{"compound": "(H3O)4K3Na(SO4)4", "space_group": "Pc", "method": "r²SCAN+rVV10", "density [g/cm³]": 2.21, "signed distance to the hull of all other phases (positive above) [meV atom⁻¹]": 35, "cohesive energy per atom [eV per atom]": 4.00}